With ωB97X-D3(BJ), we obtain for the transition state of the gas-phase abstraction Ir(EtCp)(cod) + H → Ir(cyclo[CH2CH2CHCHCH2CHCHCH])(EtCp) + H2 (doublet path; cod: 1,5-cyclooctadiene) a C-H distance (breaking bond) of 1.30 Å, a Mayer bond order for the C-H bond being cleaved of 0.53, an interatomic distance of the nascent H-H bond of 1.00 Å and a Mayer bond order of the forming H-H bond of 0.43.